DFT results

The reaction In* + 3 F* + 3 CH3COOH(g) → In vacancy + In(CH3COO)3(g) + 3 HF(g) at a top In atom (originally bonded to 3 O and 3 F) on fluorinated bixbyite In₂O₃(111), F areal density 3.4 × 10¹⁴ cm⁻² (surface unit cell of 1.78 nm²) was studied in rev-vdW-DF2//r²SCAN+rVV10 (remark: r2SCAN+rVV10 missed its lab check on which materials etch), where its overall ΔE per removed atom equals 4.19 eV.

Within HSE06-D3(BJ)//r²SCAN+rVV10, the etch reaction SnF4(s) + 4 CH3COOH(g) → Sn(CH3COO)4(g) + 4 HF(g) of bulk solid SnF₄ [I4/mmm] (remark: only r2SCAN+rVV10 has a lab check's verdict) is found to have an overall ΔE per removed atom of 1.26 eV.

The reaction Ti* + 4 F* + 2 HI(g) → Ti vacancy + TiF2I2(g) + 2 HF(g) at a top Ti atom (originally bonded to 4 O and 2 F) on fluorinated anatase TiO₂(101) (10.3 F nm⁻²) (surface unit cell of 1.16 nm²) was studied in rev-vdW-DF2//r²SCAN+rVV10 (remark: r2SCAN+rVV10 missed its lab check on which materials etch), where its overall ΔE per removed atom equals 3.53 eV.

The etch reaction InF3(s) + 2 CH3CN(g) → InF3(CH3CN)2(g) of bulk solid InF₃ [R-3c] was studied in r²SCAN+rVV10, where its overall ΔE per removed atom equals 1.82 eV.

Within RPBE//r²SCAN+rVV10, the reaction Cr* + 3 F* + H(Me2amd)(g) → Cr vacancy + CrF2(Me2amd)(g) + HF(g) (Me2amd = N,N'-dimethylacetamidinate) at a top Cr atom (originally bonded to 5 F) on CrF₃(011̄2) slab at its fivefold-coordinated site (surface unit cell of 1.27 nm²) (remark: r2SCAN+rVV10 missed its lab check on which materials etch; includes a rearrangement of the surface) is found to have an overall ΔE per removed atom of 3.11 eV.

The reaction Zr* + 4 F* + H2(g) → ZrHF3(g) + HF(g) at the added Zr atom (originally bonded to 6 F) on β-ZrF₄(100) bearing one additional ZrF₄ unit (surface unit cell of 1.54 nm²) was studied in ωB97M-V//r²SCAN+rVV10 (remark: r2SCAN+rVV10 missed its lab check on which materials etch), where its overall ΔE per removed atom equals 4.16 eV.

Within ωB97M-V//r²SCAN+rVV10, the reaction La* + 3 HCl(g) + PMe3(g) → La vacancy holding 3 H + LaCl3(PMe3)(g) at a top La atom (originally bonded to 6 O) on clean hexagonal La₂O₃(0001) surface (surface unit cell of 1.20 nm²) (remark: not checked against measurements) is found to have an overall ΔE per removed atom of -2.15 eV.

The reaction La* + 3 Cl* + PEt3(g) → La vacancy + LaCl3(PEt3)(g) at a top La atom (originally bonded to 8 Cl) on (101̄0) LaCl₃ (surface unit cell of 1.96 nm²) was studied in HSE06-D3(BJ)//r²SCAN+rVV10 (remark: not checked against measurements), where its overall ΔE per removed atom equals 3.65 eV.

Within r²SCAN+rVV10, the reaction Zr* + 4 F* + 3 Ga(NMe2)3(g) → Zr vacancy + ZrF(NMe2)3(g) + 3 GaF(NMe2)2(g) at a top Zr atom (originally bonded to 6 F) on β-phase ZrF₄(1̄11) (surface unit cell of 1.80 nm²) (remark: this method missed its lab check on which materials etch) is found to have an overall ΔE per removed atom of 4.09 eV.

Within r²SCAN+rVV10, the etch reaction GaF3(s) + 3 C2H6(g) → Ga(C2H5)3(g) + 3 HF(g) of bulk GaF3 [R-3c] is found to have an overall ΔE per removed atom of 6.13 eV.

The etch reaction CaF2(s) + 2 PMe3(g) → CaF2(PMe3)2(g) of bulk solid CaF₂ [Fm-3m] was studied in RPBE//r²SCAN+rVV10 (remark: only r2SCAN+rVV10 has a lab check's verdict), where its overall ΔE per removed atom equals 2.08 eV.

Within ωB97M-V//r²SCAN+rVV10, the etch reaction CaO(s) + 2 Htfac(g) → Ca(tfac)2(g) + H2O(g) (tfac = trifluoroacetylacetonate) of bulk solid CaO [Fm-3m] (remark: only r2SCAN+rVV10 has a lab check's verdict) is found to have an overall ΔE per removed atom of -0.06 eV.

The reaction Hf* + 4 F* + 2 Ga(NMe2)3(g) → Hf vacancy + HfF2(NMe2)2(g) + 2 GaF(NMe2)2(g) at a top Hf atom (originally bonded to 6 F) on non-crystalline HfOF₂ (surface unit cell of 1.39 nm²) was studied in rev-vdW-DF2//r²SCAN+rVV10 (remark: r2SCAN+rVV10 missed its lab check on which materials etch; one site of one small amorphous model), where its overall ΔE per removed atom equals 3.03 eV.

Within r²SCAN+rVV10, the reaction Hf* + 4 F* + C2H6(g) → Hf vacancy + HfF3(C2H5)(g) + HF(g) at a top Hf atom (originally bonded to 6 F; already out on the surface, 6.3 Å from its lattice site) on fluorine-terminated m-HfO₂(1̄11) with a F surface density of 18.3 nm⁻² (surface: rebuilt, cell area: 1.31 nm²) (remark: this method missed its lab check on which materials etch; the surface has many rebuilt forms, and lower ones may exist; the surface is metastable, as it has a lower form) is found to have an overall ΔE per removed atom of 4.94 eV.

The reaction Li* + F* + 2 PEt3(g) → Li vacancy + LiF(PEt3)2(g) at a top Li atom (originally bonded to 5 F) on (100) LiF (surface unit cell of 1.18 nm²) was studied in HSE06-D3(BJ)//r²SCAN+rVV10 (remark: not checked against measurements), where its overall ΔE per removed atom equals 2.67 eV.

The reaction Co* + 2 Cl* + 2 CH3CN(g) → CoCl2(CH3CN)2(g) at the added Co atom (originally bonded to 4 Cl) on CoCl2(10-14) with one added CoCl2 unit (1.49 nm² cell) was studied in RPBE//r²SCAN+rVV10 (remark: not checked against measurements; its electronic state is in doubt), where its overall ΔE per removed atom equals -0.95 eV.

Within r²SCAN+rVV10, the reaction Ni* + 2 Cl* + en(g) → NiCl2(en)(g) (en = ethylenediamine) at the added Ni atom (originally bonded to 4 Cl) on NiCl₂(101̄4) with one added NiCl₂ unit (surface unit cell of 1.44 nm²) (remark: not checked against measurements) is found to have an overall ΔE per removed atom of -0.91 eV.

Within HSE06-D3(BJ)//r²SCAN+rVV10, the etch reaction CoF2(s) + HCl(g) → CoFCl(g) + HF(g) of bulk solid CoF₂ [P42/mnm] (remark: only r2SCAN+rVV10 has a lab check's verdict) is found to have an overall ΔE per removed atom of 2.53 eV.

The etch reaction CuCl(s) + 2 PEt3(g) → CuCl(PEt3)2(g) of bulk solid CuCl [F-43m] was studied in r²SCAN+rVV10, where its overall ΔE per removed atom equals -1.12 eV.

Within RPBE//r²SCAN+rVV10, the etch reaction HfF4(s) + N2H4(g) → HfF4(N2H4)(g) of bulk solid HfF₄ [C2/c] (remark: only r2SCAN+rVV10 has a lab check's verdict) is found to have an overall ΔE per removed atom of -0.19 eV.

The reaction Al* + 3 F* + 2 THF(g) → AlF3(THF)2(g) at the added Al atom (originally bonded to 5 F) on α-AlF3(01-12) with one added AlF3 unit (1.92 nm² cell) was studied in HSE06-D3(BJ)//r²SCAN+rVV10 (remark: not checked against measurements), where its overall ΔE per removed atom equals 0.84 eV.

Within rev-vdW-DF2//r²SCAN+rVV10, the etch reaction CdF2(s) + Hacac(g) → CdF(acac)(g) + HF(g) of bulk solid CdF₂ [Fm-3m] (remark: only r2SCAN+rVV10 has a lab check's verdict) is found to have an overall ΔE per removed atom of 2.30 eV.

The reaction Cu* + 2 Cl* + NH3(g) → Cu vacancy + CuCl(NH2)(g) + HCl(g) at a top Cu atom (originally bonded to 4 Cl) on CuCl2(001) (1.67 nm² cell) was studied in r²SCAN+rVV10 (remark: this method missed its lab check on which materials etch; a lower magnetic state may exist), where its overall ΔE per removed atom equals 4.05 eV.

Within rev-vdW-DF2//r²SCAN+rVV10, the reaction W* + 3 CO(g) → W(CO)3(g) at the added W atom (originally bonded to 4 W) on W(110) with an adatom (1.77 nm² cell) (remark: not checked against measurements) is found to have an overall ΔE per removed atom of 0.25 eV.

Within HSE06-D3(BJ)//r²SCAN+rVV10, the reaction Fe* + 3 Hhfac(g) → Fe vacancy holding 3 H + Fe(hfac)3(g) at a top Fe atom (originally bonded to 5 O) on bare (011̄2) face of alpha-phase Fe₂O₃ (surface unit cell of 1.35 nm²) (remark: r2SCAN+rVV10 missed its lab check on which materials etch; another spin state is close in energy) is found to have an overall ΔE per removed atom of -1.92 eV.

The etch reaction Ni(s) + 3 CO(g) → Ni(CO)3(g) of bulk Ni [Fm-3m] was studied in r²SCAN+rVV10 (remark: not checked against measurements), where its overall ΔE per removed atom equals -1.45 eV.

Within ωB97M-V//r²SCAN+rVV10, the etch reaction BaF2(s) + HCOOH(g) → BaF(HCOO)(g) + HF(g) of bulk solid BaF₂ [Fm-3m] (remark: only r2SCAN+rVV10 has a lab check's verdict) is found to have an overall ΔE per removed atom of 3.84 eV.